Simulation summary

- Rb2TlNpF8 (I-4m2), 237Np Mössbauer spectrum: DFT-r2SCAN Np Mössbauer isomer shift with respect to NpAl2 -34 mm/s
- Ba2ZnNpO6 (Fm-3m, No. 225), 237Np Mössbauer effect: DFT-r2SCAN Np Mössbauer isomer shift with respect to NpAl2 -61 mm/s
- Np2BrF6 (C2/m, No. 12), 237Np Mössbauer effect: DFT-r2SCAN Np Mössbauer isomer shift with respect to NpAl2 16 mm/s